DFT results

amorphous SiO2 with 4.1 OH per nm², reaction O-H* + RuCpEt(CO)2 → O-Ru(C5H5)(CO)2* + C2H6 (RuCpEt(CO)2 = dicarbonyl(cyclopentadienyl)(ethyl)ruthenium) at a full inhibitor layer of (dimethylamino)trimethylsilane (bound by SiMe3(NMe2) + H* → SiC3H9* + C2H7N; 2.8 per nm²), less one molecule per cell,, 1.45 nm² cell, gas at 10 Pa; transition-state theory on r2SCAN+rVV10 (remark: not checked against measurements; a spectator ligand has slipped on or left its metal; one patch of a glass that a learned potential made; the slab has a lower form; with estimated vibrations); log10 of the net turnover frequency in s⁻¹ at 150 °C, neglecting competing reactions -24.9; log10 of the net turnover frequency in s⁻¹ at 250 °C, neglecting competing reactions -20.4; log10 of the net turnover frequency in s⁻¹ at 350 °C, neglecting competing reactions -17.3
amorphous Si3N4 with 4.3 NH2 and 4.3 NH per nm², reaction N-H* + MoO2Cl2 → N-MoO2Cl* + HCl at a full inhibitor layer of benzenethiol (bound by PhSH + NH2* → C6H5S* + NH3; 3.4 per nm²), 1.16 nm² cell, gas at 10 Pa; transition-state theory on rev-vdW-DF2//r2SCAN+rVV10 (remark: not checked against measurements; its edge-sharing tetrahedra may be unusually reactive; one patch of a glass that a learned potential made; the slab has a lower form; with estimated vibrations); log10 of the net turnover frequency in s⁻¹ at 250 °C, neglecting competing reactions -9.1; log10 of the net turnover frequency in s⁻¹ at 400 °C, neglecting competing reactions -7.2; log10 of the net turnover frequency in s⁻¹ at 550 °C, neglecting competing reactions -6.0
Ru (0001), bare, reaction Hf(NEtMe)4 → Hf(NEtMe)3* + NEtMe* (Hf(NEtMe)4 = tetrakis(ethylmethylamido)hafnium) at a full inhibitor layer of (dimethylamino)trimethylsilane (bound by SiMe3(NMe2) → SiC5H14N* + ½ H2; 1.9 per nm²), 1.57 nm² slab cell, gas phase at 10 Pa; transition-state theory on r2SCAN+rVV10 (remark: not checked against measurements; from a constrained structure, not a true saddle; the inhibitors move aside, over an unknown barrier; the product can fall back, so it assumes a further step that takes 1 s; with estimated vibrations); log10 of the net turnover frequency in s⁻¹ at 150 °C, neglecting competing reactions -29.7; log10 of the net turnover frequency in s⁻¹ at 250 °C, neglecting competing reactions -27.9; log10 of the net turnover frequency in s⁻¹ at 350 °C, neglecting competing reactions -26.7